Calculated properties

DFT-r2SCAN predicts that Zr2TiN3 (Immm) has a quadrupole coupling size (Ti) of 7.00 MHz and a highest NQR line (Ti) of 1.49 MHz.
DFT-r2SCAN gives Sr2NiCu3As4 (P-4m2) a quadrupole coupling size (Ni) of 3.15 MHz and a highest NQR line (Ni) of 1.58 MHz.
r²SCAN+rVV10 predicts that PaS2Cl (Cmcm) has a quadrupole coupling size (Cl) of 18.6 MHz and a highest NQR line (Cl) of 9.28 MHz.
DFT-r2SCAN predicts that Ti3PdPt2In2Al (Amm2) has a quadrupole coupling size (In) of 153 MHz, a highest NQR line (In) of 25.4 MHz, a field gradient Vzz (Al) of 1.55 ×10²¹ V/m², a field gradient's asymmetry (Al) of 0.57, a quadrupole coupling size (Al) of 5.48 MHz and a highest NQR line (Al) of 1.56 MHz.
r²SCAN+rVV10 gives RbMn3Sb5 (P6/mmm) a quadrupole coupling size (Mn) of 43.9 MHz and a highest NQR line (Mn) of 13.1 MHz.
r²SCAN+rVV10 gives C12H28N6NiS2 (P-1) a quadrupole coupling size (S) of 35.8 MHz and a highest NQR line (S) of 17.9 MHz.
DFT-r2SCAN gives Au5Ge2Sb2 (C2/m) a quadrupole coupling size (Sb) of 124 MHz and a highest NQR line (Sb) of 35.9 MHz.
DFT-r2SCAN gives MgNi2Ga5 (Immm) a quadrupole coupling size (Ni) of 7.07 MHz and a highest NQR line (Ni) of 3.74 MHz.
DFT-r2SCAN gives La2Cu2Al (C2/c) a quadrupole coupling size (Cu) of 36.6 MHz, a highest NQR line (Cu) of 18.5 MHz, a field gradient Vzz (Al) of 0.53 ×10²¹ V/m², a field gradient's asymmetry (Al) of 0.33, a quadrupole coupling size (Al) of 1.87 MHz and a highest NQR line (Al) of 0.551 MHz.
r²SCAN+U predicts that MgNiF6 (R-3) has a quadrupole coupling size (Ni) of 1.02 MHz, a highest NQR line (Ni) of 0.510 MHz, a field gradient Vzz (F) of 22.9 ×10²¹ V/m² and a field gradient's asymmetry (F) of 0.14.
DFT-r2SCAN gives EuScGe2O7 (C2) a quadrupole coupling size (Ge) of 30.5 MHz and a highest NQR line (Ge) of 5.03 MHz.
r²SCAN+U gives BaHo2NiO5 (Immm) a quadrupole coupling size (Ni) of 52.7 MHz and a highest NQR line (Ni) of 26.3 MHz.
r²SCAN+rVV10 predicts that Cs2Ag2ZrS4 (C222) has a quadrupole coupling size (Zr) of 1.53 MHz, a highest NQR line (Zr) of 0.440 MHz, a field gradient Vzz (S) of 5.48 ×10²¹ V/m², a field gradient's asymmetry (S) of 0.64, a quadrupole coupling size (S) of 9.20 MHz and a highest NQR line (S) of 4.90 MHz.
DFT-r2SCAN predicts that Hf2MnGa3 (P6_3/mmc) has a quadrupole coupling size (Mn) of 7.14 MHz, a highest NQR line (Mn) of 1.97 MHz, a field gradient Vzz (Ga) of -6.61 ×10²¹ V/m², a field gradient's asymmetry (Ga) of 0.38, a quadrupole coupling size (Ga) of 27.3 MHz and a highest NQR line (Ga) of 14.0 MHz.
r²SCAN+U predicts that NiTi2O5 (C2/c) has a quadrupole coupling size (Ti) of 9.99 MHz and a highest NQR line (Ti) of 2.04 MHz.
r²SCAN+U gives MnTiO3 (Cmcm) a quadrupole coupling size (Ti) of 9.29 MHz and a highest NQR line (Ti) of 1.93 MHz.